First-principles data

## wurtzite ZnO, C(O) center, charge +1, spin 3/2, about C3v symmetry, nucleus: Zn with 3 O at 1.93 Å and 1 C at 2.17 Å, 2.17 Å from the atom with the most spin
DFT-HSE06 results
remark: this charge is never the stable one; the isotropic part lacks core polarization
zinc-67 hyperfine interaction along the principal axis of weakest coupling: 4.17 MHz
intermediate-magnitude principal value of the ⁶⁷Zn hyperfine tensor: -8.22 MHz
zinc-67 hyperfine interaction along the principal axis of strongest coupling: -8.22 MHz

## InGaZnO₄ [P2/m, monoclinic], V(Ga)–Hf(In) center, Ga and Zn ordered in rows, charge -1, spin 1/2, on the In site with 6 O at a mean 2.19 Å, about C1 symmetry, nucleus: Zn with 4 O at 1.95 to 2.00 Å, 1.96 Å from the atom with the most spin, the lower in isotropic coupling's size of 2 such
DFT-HSE06 results
remark: the isotropic part lacks core polarization
zinc-67 hyperfine interaction along the principal axis of weakest coupling: -14.8 MHz
intermediate-magnitude principal value of the ⁶⁷Zn hyperfine tensor: -17.1 MHz
zinc-67 hyperfine interaction along the principal axis of strongest coupling: -21.5 MHz